Calculated properties

Compound & Symmetry & System & Theory & Remark & Result \\
\hline
Pbcm CaNb2O4(100)/Pa-3 PtAs2(100) heterointerface & - & - & r2SCAN+rVV10 with HSE06 band edges & - & Ev(CaNb2O4) - Ev(PtAs2) 0.03 eV \\
I-42d ZnSnP2(110)/P-4m2 HgCdTe2(100) [zincblende (110)] junction & - & - & r2SCAN+rVV10 & - & work of separation 0.66 J m-2; interfacial dipole energy 0.36 eV \\
γ-TeO2 & P212121 & Te vacancy & r2SCAN with HSE06 band edges & - & (+/0) defect level above the top of the valence band 0.65 eV \\
Sr6Sc2Al4O15 & C2 & Al-on-Sc antisite, in the growth that favours it most & r2SCAN with HSE06 band edges & further charges may be stable & formation energy (EF = Eg/2) 0.72 eV \\